Calculated properties

Calculations on the Ag(110)/wz-AlN(0001)/Ag(110) heterostructure under short-circuit conditions (8 cation planes thick, fcc Ag strained to fit the film, abrupt single-domain model, at the interface that the polarization points away from) with r²SCAN+rVV10 (remark: not checked against measurements; the electrode is strained by up to 7.0%; an electrode reconstructed) yield an area-normalised count of contacts from film nitrogen to electrode silver of 16.8 per nm², a shortest N(film)–Ag(electrode) distance of 2.23 angstrom, an average length of interfacial contacts between N atoms of the film and Ag atoms of the electrode of 2.38 angstrom, an area-normalised count of contacts from film aluminum to electrode silver of 16.8 per nm², a shortest Al(film)–Ag(electrode) distance of 2.87 angstrom and an average length of interfacial contacts between Al atoms of the film and Ag atoms of the electrode of 2.99 angstrom.

Calculations on the reaction Hf(OiPr)4 → Hf(OiPr)3* + OiPr* (Hf(OiPr)4 = tetraisopropoxohafnium) on clean (111) surface of copper (1.48 nm² cell, gas at 10 Pa) with transition-state theory on r²SCAN+rVV10 (remark: this method missed its lab check on sticking probabilities; the product can fall back, so it assumes a further step that takes 1 s) yield a lg(r_net / s⁻¹) per site, competing pathways excluded, T = 150 °C of -2.6, a lg(r_net / s⁻¹) per site, competing pathways excluded, T = 250 °C of -2.1, a lg(r_net / s⁻¹) per site, competing pathways excluded, T = 350 °C of -1.9 and a lg(r_net / s⁻¹) per site, competing pathways excluded, T = 450 °C of -3.5.